With DFT (PBE), we obtain for cubic magnesium telluride (Fm-3m) an orientationally averaged electronic relative permittivity εr,∞ of 8.864, a directionally averaged long-wavelength refractive index of 2.977 and an optical anisotropy Δn (ne − no) of 0.000. With DFT (PBEsol), we obtain for cubic intermetallic Ir4Mn3Al (Im-3m) (remark: without LO-TO splitting) a top zone-centre optical mode of 320 1/cm. With vdW-DF-cx, we obtain for monoclinic Al2B3N2P3 (Cm) (uniaxial [010] strain of +3%) an electronic density of states near the Fermi level (within about 0.2 eV) of 0.115 states/eV per atom. With DFT (PBEsol), we obtain for RhPt2 (P-3m1) (+2.25% biaxial strain in the (0001) plane, other dimensions held) an electronic density of states near the Fermi level (within about 0.2 eV) of 2.013 states/eV per atom and an average band velocity magnitude at EF of 3.352 10⁵ m/s. Calculations on tetragonal lead chromium oxide PbCrO2 (P4/mmm) with DFT (PBE) yield a ΔHf of -1.20 eV/atom. With HSE06@PBE, we obtain for ZrSnS4 (P-3m1) a computed min. direct gap of 2.522 eV. Calculations on cubic GeSiO3 (Pm-3m) with DFT (PBE) yield a Hill-averaged shear modulus GH of 127.9 GPa, a Young's modulus E in the Hill approximation of 321.7 GPa, a C11 of 317.5 GPa, a C12 of 172.4 GPa and a C44 of 187.0 GPa. With DFT (r2SCAN), we obtain for tetragonal ordered Si1.5Ge0.5C (I-4m2) ((001) in-plane biaxial strain of -1.5%) an electronic density of states near the Fermi level (within about 0.2 eV) of 0.186 states/eV per atom. With DFT (PBE), we obtain for a 2D form of Ga6SSe2Te6 (remark: doubtful) a vacuum work function of 4.94 eV. Calculations on NaLiTaNbO6 (R3) with vdW-DF-cx yield a computed Eg of 3.16 eV. With hybrid DFT (HSE06), we obtain for a 2D form of ordered Cd0.5Zn0.5F2 a computed Eg of 6.31 eV. Calculations on tetragonal barium strontium ruthenium oxide BaSrRu2O6 (P4/mmm) (under 3 GPa pressure) with DFT (PBEsol) yield a volumetric mass density of 7.178 g/cm^3, a mean nearest-neighbor separation of 2.118 Å and an average nearest-neighbor distance at the 6-coordinate Ru site of 1.963 Å. Calculations on monoclinic intermetallic MnFe2Ni3 (P2/m) ((001) in-plane biaxial strain of +3%) with PW91 yield a net magnetic moment μ of 1.79 Bohr magnetons per atom. With MACE-MPA-0 (machine-learned potential), we obtain for a sheet of CrBr3 (+0.5% biaxial strain in its plane) an elastic strain energy of 0.313 meV per atom and an average in-plane stress (tensile positive) of 0.216 N/m. With DFT (PBE), we obtain for rhombohedral ordered Mg0.5Zn0.5O (R3m) (under 3 GPa pressure) (remark: without LO-TO splitting) a top zone-centre optical mode of 545 1/cm. Calculations on orthorhombic silver indium tin antimonide Ag3In3SnSb (Pmm2) (uniaxial [010] strain of +1.2%) with MACE-MPA-0 (machine-learned potential) (remark: doubtful: it relaxed to a cell whose proportions differ from the given one's by over 8%) yield an elastic strain energy of 0.194 meV per atom and a uniaxial stress σ (positive in tension) of 0.202 GPa.